1. a-InGaO (In:Ga = 1:5), O atom (of those within 4 Å) whose 1s level changes most at an O vacancy holding one H (charge -1; with two electrons trapped on metals): r2SCAN ΔSCF (remark: not checked against measurements; a learned potential made the glass; some sites may ionize in a larger cell; some sites aren't minima in HSE06; some sites include a lasting rearrangement of the glass; most sites are probably less stable than at charge +1) scatter (1σ) of the core-level O 1s binding-energy shift (over 29 sites) 0.51 eV
2. amorphous In-Ga-Zn oxide (In:Ga:Zn = 3:1:1), O atom (of those within 4 Å) whose 1s level changes most at interstitial H (charge -1): HSE06 ΔSCF on r2SCAN geometries (remark: not checked against measurements; a learned potential made the glass; some sites aren't minima in HSE06; some sites include a lasting rearrangement of the glass; most sites probably have a lower form) scatter (1σ) of the core-level O 1s binding-energy shift (over 32 sites) 0.41 eV
3. a-InGaO (In:Ga = 3:1), hydroxyl's O at interstitial H (charge -1; with two electrons trapped on metals): HSE06 ΔSCF on r2SCAN geometries (remark: a learned potential made the glass; most sites may ionize in a larger cell; some sites aren't minima in HSE06; some sites include a lasting rearrangement of the glass; most sites are probably less stable than at charge +1) scatter (1σ) of the core-level O 1s binding-energy shift (over 32 sites) 0.46 eV
4. a-InGaZnO (In:Ga:Zn = 10:1:1), hydroxyl's O at interstitial H (charge -1; with two electrons trapped on metals): HSE06 ΔSCF on r2SCAN geometries (remark: a learned potential made the glass; most sites may ionize in a larger cell; some sites aren't minima in HSE06; most sites include a lasting rearrangement of the glass; most sites are probably less stable than at charge +1) scatter (1σ) of the core-level O 1s binding-energy shift (over 30 sites) 0.47 eV
5. a-InGaZnO (In:Ga:Zn = 5:1:6), O atom (of those within 4 Å) whose 1s level changes most at an O vacancy (charge +2): HSE06 ΔSCF on r2SCAN geometries (remark: not checked against measurements; a learned potential made the glass; some sites aren't minima in HSE06; some sites include a lasting rearrangement of the glass) scatter (1σ) of the core-level O 1s binding-energy shift (over 28 sites) 0.47 eV
6. a-InGaZnO (In:Ga:Zn = 5:1:3), O atom (of those within 4 Å) whose 1s level changes most at an O vacancy (charge +2): HSE06 ΔSCF on r2SCAN geometries (remark: not checked against measurements; a learned potential made the glass; some sites aren't minima in HSE06; some sites include a lasting rearrangement of the glass) scatter (1σ) of the core-level O 1s binding-energy shift (over 27 sites) 0.42 eV